DFT results

Calculations on ZrCl4 adsorbed on amorphous Si3N4 with 4.3 NH2 and 4.3 NH per nm² (coverage 0.86 per nm², intact) with rev-vdW-DF2//r2SCAN+rVV10 (remark: not checked against measurements; one small patch, and a learned potential made the glass; the surface is metastable, as it has a lower form) yield a binding energy to the surface (negative if bound) of -1.86 eV.
With HSE06-D3//r2SCAN+rVV10, we obtain for Sn(OtBu)4 adsorbed on hydroxylated α-Al2O3(0001), with 15.3 bridging OH per nm² (coverage 0.73 per nm², intact) (remark: not checked against measurements) a binding energy to the surface (negative if bound) of -1.09 eV.
With RPBE-D3//r2SCAN+rVV10, we obtain for Si(OEt)4 adsorbed on bare α-quartz SiO2(0001), closed by siloxane bridges (molecularly adsorbed at 0.70 per nm²) (remark: not checked against measurements) a binding energy to the surface (negative if bound) of -0.74 eV.
Calculations on RuCp2 adsorbed on Mo(110), with half a layer of O in threefold hollows (2×1) (coverage 0.89 per nm², intact) with r2SCAN+rVV10 (remark: not checked against measurements) yield a binding energy to the surface (negative if bound) of -0.82 eV.
Calculations on SiMe2Cl2 adsorbed on bare Ru(0001) (molecularly adsorbed at 0.99 per nm²) with rev-vdW-DF2 (remark: the same calculation in r2SCAN+rVV10 missed its lab check; at best metastable, as a reacted form is lower in r2SCAN+rVV10) yield a binding energy to the surface (negative if bound) of -0.71 eV.
Calculations on acetylacetone (enol) adsorbed on Si(111), with one CH3 on each top Si atom (molecularly adsorbed at 0.87 per nm²) with ωB97M-V//r2SCAN+rVV10 (remark: not checked against measurements) yield a binding energy to the surface (negative if bound) of -0.47 eV.
Calculations on GaMe3 adsorbed on amorphous HfO2 with 6.7 F per nm² (molecularly adsorbed at 0.84 per nm²) with r2SCAN+rVV10 (remark: not checked against measurements; one small patch, and a learned potential made the glass; the surface is metastable, as it has a lower form) yield a binding energy to the surface (negative if bound) of -1.27 eV.
Calculations on HfCl4 adsorbed on Cl-terminated Ge(100)-(2×1) with one Cl per dimer atom (molecularly adsorbed at 0.78 per nm²) with r2SCAN+rVV10 (remark: not checked against measurements) yield a binding energy to the surface (negative if bound) of -0.40 eV.
With rev-vdW-DF2, we obtain for Ir(211) with adsorbed BF3 (remark: this method missed its lab check) a ΔE_ads (negative for stable adsorption) of -0.24 eV and a formation energy taking HF(g), BH3(g) and H2(g) as reference states of -4.39 eV.
Calculations on pyrrole adsorbed on bare CoSi2(111), ending in a Si-Co-Si trilayer (molecularly adsorbed at 0.91 per nm²) with rev-vdW-DF2 (remark: not checked against measurements) yield a binding energy to the surface (negative if bound) of -0.76 eV.
Calculations on EtCOOH adsorbed on bare θ-TaN(0001), ending in Ta (coverage 1.12 per nm², intact) with r2SCAN+rVV10 (remark: this method missed its lab check; the surface is metastable, as it has a lower form; at best metastable, as a reacted form is lower in r2SCAN+rVV10) yield a binding energy to the surface (negative if bound) of -2.89 eV.
With rev-vdW-DF2//r2SCAN+rVV10, we obtain for CO2 on the Si0.5Ge0.5(100) surface bearing OH on Si and H on Ge of every dimer in the alternate-side configuration (molecularly adsorbed at 0.82 per nm²) (remark: not checked against measurements; one random arrangement of the alloy; at best metastable, as a reacted form is lower in r2SCAN+rVV10) a binding energy to the surface (negative if bound) of -0.29 eV.